First-principles data

[DFT-PBEsol] InGa3Al4SbAs7 in P1: calculated band gap = 0.4 eV
[DFT-HSE06] WC-type ruthenium monoboride: calculated band gap = 0.0 eV
[HISS] monoclinic Al2GaInN4 in C2/m: calculated band gap = 4.1 eV
[HISS] tetragonal BeCN2 in I-4m2, (100)-oriented surface, thickness t = 14.8 Å: calculated band gap = 5.8 eV
[DFT-HSE06] rhombohedral Ag3Pt in R-3m, (11-20)-oriented surface, thickness t = 4.2 Å: calculated band gap = 0.0 eV
[DFT-HSE06] orthorhombic Ir6Ti5Zn in Immm, (001)-oriented surface, thickness t = 18.5 Å: calculated band gap = 0.0 eV
[HSEsol] V3Mo in Cmcm, (110) surface, 14.6 Å film: calculated band gap = 0.0 eV
[vdW-DF3-opt2] orthorhombic Cu5Sn in Cmmm, (100)-oriented surface, thickness t = 7.6 Å: calculated band gap = 0.0 eV; vs lab value: bulk Cu5Sn (phase not stated): band gap = 0 eV (metallic, no gap)
[HSEsol+SOC] Hf2AlB6, (10-10) film, about 9 Å thick ({11-20} on the underlying hexagonal axes), with Zr for the outermost Hf: calculated band gap = 0.0 eV
[DFT-HSE06] MnPt5 in C2/m (remark: not the ground state): calculated band gap = 0.0 eV
[DFT-PBEsol] trigonal CdHgSSe in P3m1, (11-20)-oriented surface, thickness t = 4.2 Å: calculated band gap = 1.8 eV
[PBEsol+SOC] orthorhombic Co2C (dicobalt carbide) in Pnnm: calculated band gap = 0.0 eV